Task: estimate the HISS result for Pt$_3$PdNi$_2$Si$_6$ (Pmm2).
Answer: density of states within about 0.4 eV of the Fermi level 0.186 states/eV per atom